{"formula": "triclinic La4 Pd3 Rh1", "sg": "P-1", "case": "P1 configuration, 50% heteroatomic pairs", "xc": "r²SCAN", "DOS near EF (about ±0.4 eV) [states/eV per atom]": 0.684, "energy relative to the ordered Cm structure [meV atom⁻¹]": -3.230}